With MS0, we obtain for tetragonal ScAl4N5 in I-4m2 a CBM effective mass of 0.51 m_e. With r²SCAN, we obtain for rhombohedral Ca2ScBiO6 in R-3 a CBM effective mass of 0.77 m_e. With DFT-LDA, we obtain for monoclinic LaYSc2Ge2O10 in C2 a CBM effective mass of 0.47 m_e. Calculations on MgZnO2 in R3m (+2% biaxial strain in the (0001) plane) with DFT-LDA yield a CBM effective mass of 0.24 m_e. With SCAN+rVV10, we obtain for AuH4WNS4 in I-4 a CBM effective mass of 2.46 m_e. With HSE, we obtain for Zr2TiSiO8 in C222 a CBM effective mass of 1.15 m_e. With r²SCAN+SOC, we obtain for ScInAlN3 in P-3m1 a CBM effective mass of 0.48 m_e. With HISS, we obtain for orthorhombic In3Ga2Sb3Te3 in Pmm2 a CBM effective mass of 0.09 m_e. Calculations on orthorhombic Mg3Hf3Ir3InGa2 in Imm2 with GGA-PBEsol (remark: doubtful) yield a CBM effective mass of 1.21 m_e. With r²SCAN+D3(BJ)-ATM+SOC, we obtain for trigonal RbKLiRhH6 in P3m1 a CBM effective mass of 0.95 m_e. With GGA-PBEsol, we obtain for SrHfIrAl in F-43m a CBM effective mass of 0.76 m_e. Calculations on monoclinic MgZn5S4Te2 in Cm with GGA-PBEsol yield a CBM effective mass of 0.15 m_e. Calculations on tetragonal Na2ZnO2 in I4/mmm with mBJ yield a CBM effective mass of 0.84 m_e. With r²SCAN+D3(BJ)-ATM, we obtain for rhombohedral Rb3ScAl2Sb3H3 in R3 a CBM effective mass of 0.73 m_e. With GGA-PBEsol, we obtain for monoclinic Cs2Rb2Li2BiSb in Pm a CBM effective mass of 0.15 m_e. Calculations on triclinic AgZn3InSe5 in P1 with r²SCAN yield a CBM effective mass of 0.11 m_e. Calculations on YInO3 in Pna21 with r²SCAN yield a CBM effective mass of 0.39 m_e. Calculations on rhombohedral Mg2Sc3AlO8 in R-3m with GGA-PBEsol yield a CBM effective mass of 1.01 m_e. Calculations on Rb2In2As2O in C2/m with TASK yield a CBM effective mass of 0.36 m_e. With HSE, we obtain for Cs3AuI2 in I4/mmm a CBM effective mass of 0.55 m_e. With GGA-PBEsol, we obtain for Ca2ScNbO6 in Fm-3m a CBM effective mass of 0.56 m_e. Calculations on tetragonal silver bismuth tungstate in I-4 with r²SCAN yield a CBM effective mass of 1.23 m_e. Calculations on monoclinic ScBiO4 in P2/c with GGA-PBEsol yield a CBM effective mass of 0.35 m_e. Calculations on orthorhombic In4AlP4Sb in Imm2 with r²SCAN yield a CBM effective mass of 0.09 m_e.